{"compound": "Na₃PuO₄(OH)₂", "space_group": "No. 43", "method": "DFT-r2SCAN", "effective density of valence states at 300 K [per cm³]": 2.1e+21, "distance to the next valence band of its spin [eV]": 0.00, "distance to the valence top of the other spin [eV]": 0.03}
{"compound": "NiPd₄Pt₂", "space_group": "No. 65", "method": "DFT-r2SCAN", "states at the Fermi level [per eV per atom]": 1.10}
{"compound": "SrScSi₄", "space_group": "No. 55", "method": "DFT-r2SCAN", "electrons per atom (filled shells, Sc 3d)": 2.1, "band centre from the Fermi level (filled shells, Sc 3d) [eV]": -1.96, "electrons per atom (filled shells, Si 3p)": 3.1, "band centre from the Fermi level (filled shells, Si 3p) [eV]": -3.91}
{"compound": "K3Dy2HoSe6", "space_group": "C2/m", "method": "r2SCAN+rVV10", "distance to the next valence band [eV]": 0.00}
{"compound": "Ba3As2", "space_group": "I-42d", "method": "r2SCAN with spin–orbit coupling", "r2SCAN gap with the coupling [eV]": 0.29}
{"compound": "Hf₄ZnC₂", "space_group": "No. 63", "method": "DFT-r2SCAN", "field gradient Vzz (Zn) [×10²¹ V/m²]": -2.48, "field gradient's asymmetry (Zn)": 0.69, "quadrupole coupling size (Zn) [MHz]": 7.33, "highest NQR line (Zn) [MHz]": 2.04, "field gradient Vzz (C) [×10²¹ V/m²]": 0.31, "field gradient's asymmetry (C)": 0.21}
{"compound": "YPd₆In", "space_group": "No. 123", "method": "DFT-r2SCAN", "colour CIELAB (L*)": 81, "colour CIELAB (a*)": -3, "colour CIELAB (b*)": 0.00, "colour CIELAB (C*)": 3}
{"compound": "NaAgMg2Br6", "space_group": "C2/c", "method": "r2SCAN+rVV10", "energy of formation [eV per atom]": -1.40}
{"compound": "Mn₃ZnGa₂", "space_group": "No. 123", "method": "DFT-r2SCAN", "mean Bader charge (Mn) [e]": 0.34, "mean Bader charge (Zn) [e]": -0.32, "mean Bader charge (Ga) [e]": -0.35}
{"compound": "V₆MnAl", "space_group": "No. 200", "method": "DFT-r2SCAN", "states at the Fermi level [per eV per atom]": 0.49}
{"compound": "Na₃PuTi₂S₆", "space_group": "No. 12", "method": "DFT-r2SCAN", "nearest neighbours (Ti–S) [Å]": 2.53, "nearest neighbours (Na–S) [Å]": 2.74, "nearest neighbours (Pu–S) [Å]": 2.74}
{"compound": "Bi2GaSe4Cl", "space_group": "C2/m", "method": "r2SCAN+rVV10", "volume [Å³ per atom]": 25.1}